Computed values

| crystal | case | theory | result |
|---|---|---|---|
| gaseous SeCl(OiPr)⁻ | doublet, anion of: chloro(isopropoxo)selenium | ωB97X-D3(BJ) | Se–Cl distance 2.622 Å; Se–O distance 1.871 Å; angle Cl-Se-O 161 ° |
| gaseous SeCl4⁻ | doublet, anion of: selenium tetrachloride | ωB97X-D3(BJ) | distance from central Se to ligand Cl 2.335 Å; θ_min(Cl–Se–Cl) 89 °; largest chlorine–selenium–chlorine bond angle 162 ° |